Simulation summary

formula  space group  method  remark  mixing energy relative to ScRuCo2C and ScFeCo2C in the P4/mmm structure [meV per atom]
Sc2FeRuCo4C2  I4/mmm  LAK  doubtful: it includes the strain energy of another functional's geometry  -29.92